Q: What does r2SCAN+rVV10//rev-vdW-DF2 give for the dissociation of adsorbed BH into adsorbed B and H on Mo(110) (remark: not checked against measurements)?
A: The reaction energy E_rxn, non-interacting separate adsorbates is -0.08 eV.